rhombohedral BaNb<sub>2</sub>Ta<sub>2</sub>O<sub>11</sub> (space group No. 166) / PBE (remark: doubtful) / hole mass (harmonic mean over directions): 2.245 m_e
cubic Ba<sub>2</sub>SbPO<sub>6</sub> (space group No. 225) / PBE / hole mass (harmonic mean over directions): 0.940 m_e
YAlSi2O7 (space group C2) / PBEsol (remark: doubtful) / hole mass (harmonic mean over directions): 2.567 m_e
rhombohedral Cs<sub>2</sub>ZnSeSO<sub>6</sub> (space group No. 166), under biaxial strain of +1% in the (0001) plane / PBEsol (remark: doubtful) / hole mass (harmonic mean over directions): 7.861 m_e
tetragonal Cu<sub>2</sub>HgI<sub>4</sub>, under biaxial strain of +2.4% in the (100) plane / r²SCAN / hole mass (harmonic mean over directions): 0.528 m_e / energy relative to the unstrained cell: 2.302 meV/atom / mean in-plane stress, positive in tension: 0.483 GPa
Bi5SbSeTe8, sheet, -2% biaxial strain in its plane / revPBE+D3(BJ) / hole mass (harmonic mean over directions): 0.632 m_e
B3N2P (space group Imm2) / GFN1-xTB (tight binding) (remark: doubtful) / hole mass (harmonic mean over directions): 0.475 m_e
rhombohedral InAlO<sub>3</sub> (space group No. 146) / LDA (remark: doubtful) / hole mass (harmonic mean over directions): 2.598 m_e
monoclinic Li<sub>2</sub>ZrO<sub>3</sub>, under biaxial strain of +1.5% in the (001) plane / PBE (remark: doubtful) / hole mass (harmonic mean over directions): 1.515 m_e
SnGeBi<sub>4</sub>Te<sub>8</sub>, freestanding sheet, under an in-plane biaxial strain of +2.4% / PBE (remark: doubtful) / hole mass (harmonic mean over directions): 0.756 m_e
Cd3MnTe4 (space group Pmm2), +3% biaxial strain in the (001) plane / r²SCAN / hole mass (harmonic mean over directions): 0.302 m_e / largest spin moment on one atom: 4.417 μB / energy relative to the unstrained cell: 7.071 meV/atom / mean in-plane stress, positive in tension: 1.082 GPa
tetragonal Li<sub>2</sub>TiGeO<sub>5</sub> (space group No. 129), P = 5 GPa / PBEsol / hole mass (harmonic mean over directions): 1.450 m_e